Calculated properties

a vacancy on an O site with F incorporated, near the interface of SiO2 on Si(001) (structure model 3) (0.4 Å into the amorphous SiO2 from interface 1) was studied in HSE06 (remark: one site in one model; shallow levels aren't counted; the passivant doesn't stay bonded at the defect; its rebonding leaves an atom further out short of a bond; its depth differs with its charge), where its stable charge with the Fermi level at the VBM of Si equals 1 e and its stable charge with the Fermi level at the CBM of Si equals -1 e.
SiH2Cl adsorbed on Ru/Si-terminated CsCl-type RuSi(110) precovered with 6.2 CO per nm² (0.97 nm² cell) was studied in RPBE//rev-vdW-DF2 (remark: the same calculation in rev-vdW-DF2 missed its lab check on clean surfaces), where its formation energy (against SiH4(g), HCl(g) and H2(g)) equals -0.82 eV and its change in adsorption energy from the clean surface (positive if weaker) equals 0.69 eV.
Within r²SCAN+rVV10//rev-vdW-DF2, the reaction Ni(Me-amd)2(g) + 5 AlH3(N(CH3)3)(g) → NiAl3(s) + 2 AlH2(Me-amd)(g) + 5 N(CH3)3(g) + 11/2 H2(g) (Me-amd: N,N'-dimethylacetamidinate) (remark: this method missed its lab check, putting depositions too far uphill) is found to have a reaction free energy with each gas at 1 bar (200 °C) of -7.81 eV, a reaction free energy with each gas at 1 bar (300 °C) of -8.61 eV and a reaction free energy with each gas at 1 bar (400 °C) of -9.42 eV.
Within RPBE, ZrSi2 (Cmcm) (C49 structure, axes c < a < b, in shear on (010) along [100], other stresses relaxed) is found to have a true shear stress (at 19.2% shear strain) of 13.7 GPa and a true shear stress (at 21% shear strain) of 12.9 GPa.
Within HSE06, a pair made of hafnium substituting for silicon and phosphorus substituting for silicon in alpha-quartz silica (charge 0, spin 1/2, about C1 symmetry, nucleus: Si with 4 O at 1.61 to 1.62 Å, 3.04 Å from the atom with the most spin) (remark: this charge is never the stable one) is found to have a net spin on the atom (in its Voronoi cell) of 0.013 electrons, a net s spin on the atom (in its PAW sphere) of 0.004 electrons, a net p spin on the atom (in its PAW sphere) of 0.006 electrons and a net d spin on the atom (in its PAW sphere) of 0.004 electrons.
Within r²SCAN, an In atom (bonded to 6 O at 2.11 to 2.27 Å) in amorphous In-Ga mixed oxide with a molar In-to-Ga ratio of 3:1 (defect-free, quenched sample 5) (remark: such values missed their lab check, which had only other elements; a learned potential made the glass) is found to have a quadrupole coupling C_Q of ¹¹⁵In of 153 MHz and a field-gradient asymmetry η of 0.51.
The etch step *In + *OH + HF(g) → *In-F + H2O(g) (HF turning OH into H2O) on hydroxylated bixbyite In2O3 (111) surface at a bridging-OH density of 3.4 nm⁻² (1.78 nm² cell) was studied in r²SCAN+rVV10, where its change in the cell's outward dipole (after the step, with any gaseous product gone, from the surface before the step) equals -0.24 e Å.
the reaction (CH3)2NNH2* → CH3N(CH2)NH2* + H* on Ru(0001) precovered with 1.3 DMBD per nm² (1.59 nm² cell, dmbd: 2,3-dimethylbutadiene) was studied in r²SCAN+rVV10//rev-vdW-DF2 (remark: the same calculation in rev-vdW-DF2 missed its lab check on clean surfaces' barriers; the clean surface's cell may differ in width), where its energy of the transition state less that on the clean surface, both relative to the gas equals 0.47 eV.
cubic nickel monoaluminide (Pm-3m) (in shear on (112) along [11-1], other stresses relaxed) was studied in PBEsol (remark: past the first instability in r2SCAN), where its true shear stress (at 14% shear strain) equals 9.60 GPa, its true shear stress (at 17.5% shear strain) equals 12.1 GPa, its true shear stress (at 21% shear strain) equals 14.2 GPa, its true shear stress (at 24.5% shear strain) equals 15.8 GPa, its true shear stress (at 28% shear strain) equals 16.5 GPa and its true shear stress (at 31.5% shear strain) equals 16.4 GPa.
a 3-atom Ru cluster on Si(111), with one CH3 on each top Si atom was studied in r²SCAN+rVV10 (remark: this method missed its lab check; reactions weren't searched for, so a lower one may exist), where its energy of a form that breaks surface bonds, relative to the lowest intact form equals 0.41 eV.
Cerium substituting for silicon in α-silicon nitride (on the 6c site with 4 N neighbours at a mean 1.74 Å) was studied in HSE06, where its displacement of the Ce atom from the lattice site (charge +2) equals 2.00 Å.
Within r²SCAN+rVV10 on rev-vdW-DF2 geometries, an ordered monolayer of the phosphonic acid C6H6F9O3P (R-PO(OH)2 → RPO3H* + ½ H2, R = 1H,1H,2H,2H-perfluorohexyl) on clean RuAl(110) (remark: not checked against measurements; r2SCAN+rVV10's magnetism here may be an artefact; a small difference, which magnifies errors) is found to have a reaction energy per added molecule (on going from 2.28 to 2.66 per nm², negative if favourable) of -0.8 eV and a reaction energy per added molecule (on going from 2.66 to 3.19 per nm², negative if favourable) of -3.8 eV.
Cd on Ga's site next to interstitial Be in wurtzite GaN (P63mc) (in its lowest form at each charge) was studied in r²SCAN (remark: not checked against measurements), where its relaxation volume (charge +1, Fermi level at the valence band top) equals 14.7 Å³, its relaxation volume (charge +1, Fermi level at the conduction band bottom) equals 20.5 Å³, its slope of the formation energy with tensile biaxial strain in the (001) plane (charge +1, Fermi level at the valence band top) equals -260 meV/%, its slope of the formation energy with tensile strain under uniaxial stress along [100] (charge +1, Fermi level at the valence band top, minimum over orientations) equals -99 meV/% and its slope of the formation energy with tensile strain under uniaxial stress along [100] (charge +1, Fermi level at the valence band top, maximum over orientations) equals -66 meV/%.
Within harmonic transition-state theory on optB88-vdW//rev-vdW-DF2, the surface step Al(CH3)2Cl2* → Al(CH3)Cl2* + CH3* on Al-terminated ZrAl3(110) with the D0₂₃ structure (remark: the same calculation in rev-vdW-DF2 missed its lab check on barriers; the saddle is mainly another motion than the bond's breaking; further bonds break past the saddle) is found to have a log10 of the forward rate constant in s⁻¹ (200 °C) of 7.3, a log10 of the forward rate constant in s⁻¹ (300 °C) of 8.3, a log10 of the forward rate constant in s⁻¹ (400 °C) of 8.9 and a log10 of the backward rate constant in s⁻¹ (300 °C, per site at unit coverages) of 5.2.
An O atom (bonded to 2 In and 1 Ga; 2.41 Å from the defect) at an O vacancy holding one H (charge +1; as H on metal; the missing O was bonded to 3 In and 1 Zn; nearest metals In at 2.1 Å, In at 2.2 Å, Zn at 2.2 Å, In at 2.4 Å and Ga at 2.9 Å) in amorphous In-Ga-Zn oxide (In:Ga:Zn = 3:1:1) was studied in r²SCAN (remark: not checked against measurements; a learned potential made the glass; without the cell's charged background, about 0.2 eV higher per unit of positive charge; with the core hole its sign may differ), where its initial-state O 1s binding-energy shift (relative to its element's mean in the defect-free film) equals -0.38 eV and its initial-state O 1s binding-energy shift (relative to the same atom without the defect) equals -0.09 eV.
isolated Ta(ads) at step B (triangular microfacet) of Hf(0001) was studied in RPBE (remark: the adatom is metastable, as it's lower once it enters or rearranges the surface), where its energy at the step's foot relative to the terrace equals -1.232 eV.
Within r²SCAN, a Zn atom (neighbours O at 1.93, 1.95 and 1.99 Å; H at 1.65 Å; nearest metal Zn at 2.73 Å; 1.65 Å from the defect) at an O vacancy holding one H (charge -1; as H on metal; the missing O was bonded to 2 In and 2 Zn; nearest metals In at 2.0 Å, Zn at 2.0 Å, In at 2.1 Å, Zn at 2.3 Å and Ga at 3.4 Å) in amorphous indium gallium zinc oxide with an atomic ratio of In:Ga:Zn = 2:1:2 (remark: not checked against measurements; a learned potential made the glass; it may ionize in a larger cell; metals trap two of the electrons, and in HSE06 such forms are almost never as stable as charge +1; without the cell's charged background, about 0.2 eV higher per unit of positive charge; with the core hole its sign may differ) is found to have an initial-state Zn 1s binding-energy shift (relative to its element's mean in the defect-free film) of 0.59 eV and an initial-state Zn 1s binding-energy shift (relative to the same atom without the defect) of 0.08 eV.
A pair made of carbon substituting for oxygen and niobium substituting for zirconium in monoclinic zirconium dioxide (charge -2, spin 1/2, on the O site with 4 Zr at a mean 2.21 Å, about C1 symmetry, nucleus: C with 1 Nb at 2.02 Å and 3 Zr at 2.15 to 2.21 Å, part of the defect, 2.02 Å from the atom with the most spin) was studied in HSE06, where its principal ¹³C hyperfine value (smallest in size) equals -8.76 MHz, its principal ¹³C hyperfine value (middle in size) equals -14.4 MHz, its principal ¹³C hyperfine value (largest in size) equals -19.1 MHz and its core-polarization part of the isotropic ¹³C hyperfine coupling equals 2.31 MHz.
solid Pd(C11H5F6N2)(hfac) (C11H5F6N2 has SMILES FC(F)(F)c1cc(C(F)(F)F)c(-c2ccccn2)[n-]1) (molecular crystal, space group P-1, 8 formula units per primitive cell) was studied in PBE0-D4//rev-vdW-DF2 (remark: the same calculation in rev-vdW-DF2 missed its lab check on differences between like compounds), where its static sublimation energy (no vibrations) equals 132.4 kJ/mol, its sublimation enthalpy at 298 K (estimated as the static energy minus 2RT) equals 127.5 kJ/mol and its D4 dispersion part of the static sublimation energy equals 147.2 kJ/mol.
gaseous MoCl2(NH2) (name: amidodichloromolybdenum) was studied in binary-encounter-Bethe (BEB) theory on G0W0 levels//ωB97X-D3(BJ) (remark: not checked against measurements), where its electron-impact ionization rate coefficient (Maxwellian electrons, kT = 2 eV) equals 5e-16 m³/s, its electron-impact ionization rate coefficient (Maxwellian electrons, kT = 3 eV) equals 3.9e-15 m³/s, its electron-impact ionization rate coefficient (Maxwellian electrons, kT = 5 eV) equals 2.4e-14 m³/s and its electron-impact ionization rate coefficient (Maxwellian electrons, kT = 10 eV) equals 1.2e-13 m³/s.
Cl substituted for Mo at the coincidence interface of tetragonal MoSi2(110) and the Ru(0001) surface (most stable site, one solute atom per 1.24 nm², matched at 7:19 surface cells, rotated by 4.2°, Ru strained by 1.6% and 1.3%) was studied in r²SCAN (remark: an idealized interface, with no sites tried inside the Ru), where its shortest Cl-Ru distance from the solute equals 2.29 Å, its shortest Cl-Si distance from the solute equals 2.30 Å, its Bader charge of the Cl solute equals -0.78 e and its Voronoi volume of the Cl solute equals 15.8 Å³.
Within HSE06, nickel substituting for aluminum in aluminum nitride (charge -2, spin 1/2, about Cs symmetry, nucleus: Al with 4 N at 1.83 to 1.91 Å, 3.1 Å from the atom with the most spin, mean of 2 alike) (remark: the isotropic part lacks core polarization) is found to have an isotropic ²⁷Al hyperfine coupling a of 3.65 MHz and an axial ²⁷Al hyperfine coupling b (A∥ = a + 2b) of 0.55 MHz.
cubic zirconium nitride (Fm-3m) (in tension along [210], other stresses relaxed) was studied in r²SCAN, where its true tensile stress (at 1% tensile strain) equals 3.88 GPa, its true tensile stress (at 2.5% tensile strain) equals 9.31 GPa, its true tensile stress (at 5% tensile strain) equals 17.3 GPa, its true tensile stress (at 7.5% tensile strain) equals 23.4 GPa, its true tensile stress (at 10% tensile strain) equals 27.9 GPa and its true tensile stress (at 12.5% tensile strain) equals 30.9 GPa.
A gain peak (mostly the C-H stretch of CH3 bonded to N; the higher in wavenumber of 2 such) in the infrared difference spectrum (after less before, reacting groups only, field normal to the surface, 20 cm-1 line width) of the step SiMe3(NMe2) → SiMe3* + NMe2* on bare Mo(110) (1.1 nm² cell) was studied in r²SCAN+rVV10 (remark: not checked against measurements; the product may have lower forms), where its infrared intensity gained (per cell, as that of one line of the same height) equals 54 km/mol.